Simulation summary

Al2GeSb2 (P4/nmm) / r2SCAN+rVV10 / density: 4.90 g/cm³ / energy above competing phases: 261 meV/atom / cohesive energy: 3.36 eV/atom / states at Fermi level: 0.25 per eV per atom
vanadium(V) oxide (C2/m, monoclinic) / the RPA on two polymorphs / correction by the RPA to the energy above the start: 0.0 meV per atom / energy above the start by the RPA: 0.0 meV per atom / lowering by the RPA of the energy above the start: 0.0 meV per atom
Pt2SnVSe6 (platinum tin vanadium selenide) (P2_1/m, monoclinic) / r2SCAN+rVV10 (remark: the magnetic order is undecided) / largest atomic moment: 1.96 μB / magnetisation: 0.00 T / size of the spin polarisation at Fermi level: 0.00 % / lead of parallel spins over the best other order: -16 meV per magnetic atom
LiTa3N4 (lithium tantalum nitride) (Pmma, orthorhombic), (211) slab / r2SCAN / surface energy: 2.2 J/m2
CoPd3Se (cobalt palladium selenide) (P2_1, monoclinic) / r2SCAN / bulk modulus: 131 GPa
Bi2O(SO4) (C2/m) / r2SCAN+rVV10 / volume: 16 Å³/atom
SrAlH2BO5 (P212121) / a learned potential, on a structure that the potential relaxed and DFT didn't / volume by a learned potential, on a structure that it relaxed and DFT didn't: 9.00 Å³ per atom / formation energy by a learned potential, on a structure that it relaxed and DFT didn't: -2.555 eV per atom / energy above rivals by a learned potential, on a structure that it relaxed and DFT didn't: 98 meV per atom
Rh4Fe2Ti2LiGe3 (P-3m1, trigonal) / PBEsol / bulk modulus: 211 GPa
RbKAg4Te3 (C2/m) / r2SCAN+rVV10 / formation energy: -0.5 eV/atom
Ca4Y2Mn3Al9 intermetallic (P-3m1, trigonal) / r2SCAN / bulk modulus: 64 GPa
KV4S8 (P-6m2), (0001) surface / r2SCAN (remark: may be polar) / surface energy: 0.3 J/m2
Nb5Ru4B (I4/mmm) / r2SCAN / formation energy: -0.3 eV/atom
LiLa2In3 (Fmmm) / r2SCAN / largest atomic moment: 0.14 μB / magnetisation: 0.04 T / size of the spin polarisation at Fermi level: 13 % / lead of parallel spins over the best other order: 11 meV per magnetic atom
Fe4Mo4GeSi3 (Pmn2_1, orthorhombic) / PBEsol / shear modulus: 108 GPa / Young's modulus: 284 GPa
Ca2Au2O3 (Cmcm) / r2SCAN / formation energy: -1.8 eV/atom
Ca2SnS4 (Cmmm) / the RPA on formation and cohesion (on r2SCAN's orbitals) (remark: from white Sn) / formation energy by the RPA: -1.60 eV per atom
LiMnF3 (lithium manganese fluoride) (R3c, rhombohedral) / r2SCAN+U / magnetic moment: 0.0 μB/atom
BiAgMgAcAs (P3m1, trigonal) / r2SCAN+rVV10 / shear modulus: 28 GPa / Young's modulus: 71 GPa
Ti2MoCo4Al intermetallic (P4/mmm, tetragonal) / r2SCAN / calculated band gap: 0.0 eV
Ni3GaAs3 (nickel gallium arsenide) (Pm, monoclinic) / r2SCAN+rVV10 / density: 7.36 g/cm³ / energy above competing phases: 53 meV/atom / cohesive energy: 4.15 eV/atom / states at Fermi level: 0.40 per eV per atom
magnesium telluride (P4_2/mmc, tetragonal) / r2SCAN+rVV10 / magnetic moment: 0.0 μB/atom
Sc3TiMnP5 (scandium titanium manganese phosphide) (P3m1, trigonal) / r2SCAN+rVV10 / density: 3.79 g/cm³ / energy above competing phases: 50 meV/atom / cohesive energy: 5.24 eV/atom / states at Fermi level: 0.36 per eV per atom
Ag5TiS4 (silver titanium sulfide) (P-1, triclinic) / r2SCAN+rVV10 (remark: the magnetic order is undecided) / magnetic moment: 0.1 μB/atom
TiWO5 (P212121) / r2SCAN+rVV10 / magnetic moment: 0.0 μB/atom